Computed values

tetragonal Nb2Co2SiGe in No. 115 was studied in revTPSS, where its energy of mixing ΔE_mix (reference states: NbCoGe and NbCoSi, both in space group F-43m) equals 0.252 meV per atom.